GaIn7Se6S2 in P1, neutral interstitial Ga, 32-atom cell, from the pure elements / PBEsol+D3(BJ) (remark: doubtful: it includes the strain energy of another functional's geometry) / defect formation energy 0.88 eV
SnCu2Au2 in I4mm, neutral Cu on the Au site (10-fold site), 25-atom cell, from the pure elements / PET-MAD-S 1.6 (machine-learned potential) / defect formation energy 0.31 eV
ordered Mg0.5Zn0.5Se in Cm, neutral Mg on the Zn site (site 2 of 3), 24-atom cell, from the pure elements / SG4 / defect formation energy -1.04 eV
GaCu3Hf2 in Fmmm, neutral Ga vacancy, 36-atom cell, from the pure elements / DFT-r2SCAN / defect formation energy 2.31 eV